Simulation summary

At the PBEsol level, GaAlNAs (R3m) shows an electronic DOS in a window of about ±0.2 eV centered on the Fermi energy of 0.158 states/eV per atom and an average electron speed at the Fermi level of 4.902 10⁵ m/s.
At the revPBE level, the Cd3S2Se(11-20) surface (P3m1, trigonal) (8.5-Å-thick slab) shows a conduction band minimum below the vacuum level of 4.09 eV.
At the PBEsol level, ordered Li2ZnSi0.5Ge0.5O4 (Pm, monoclinic) shows a ΔH_f of -2.13 eV/atom.
According to LDA, a sheet of CrSiTe3 (R-3) (2 layers) has a conduction band minimum below the vacuum level of 4.83 eV.
At the HSE06@PBE level, a 2D slab of lead bromide (P63mc, hexagonal) (4 layers thick) (remark: doubtful) shows a conduction band minimum below the vacuum level of 4.03 eV.
According to LDA, the MoTiN2(10-10) surface (P-3m1, trigonal) (7.4-Å-thick slab) has an electron work function of 4.25 eV.
According to RPBE, the Mn3CdTe4(10-10) surface (P-3m1, trigonal) (7.3-Å-thick slab) (remark: not the ground state; doubtful: it includes the strain energy of another functional's geometry) has a specific surface energy of 0.29 J/m2.
At the PBEsol level, N substituting for O (next to 3 Cd and 1 Sn) in CdSnO3 (C2/m) (16.7% N) shows an a of 12.05 Å, a b-axis lattice constant of 3.256 Å, a lattice constant c of 7.295 Å, an average distance from the impurity site to the 4 nearest atoms of 2.189 Å and a relative change in mean atomic volume of -0.052 %.
According to PET-OMAD-S (machine-learned potential), the AlAgRuTi(110) surface (F-43m, cubic) (4.4-Å-thick slab) has a specific surface energy of 1.55 J/m2.
At the PBE level, PtCoGeSi (Pmn21, orthorhombic) shows an electronic DOS in a window of about ±0.2 eV centered on the Fermi energy of 0.219 states/eV per atom.
According to HSE06, a 2D slab of germanium carbide has an ionisation energy of 5.27 eV.
At the LDA level, AlB3P2As2 (R3m) shows an a of 3.406 Å and a lattice constant c of 34.21 Å.